Formula	Symmetry	Method	Volume [Å^3/atom]
Y$_3$Ge$_4$	Cmcm	r²SCAN	22.2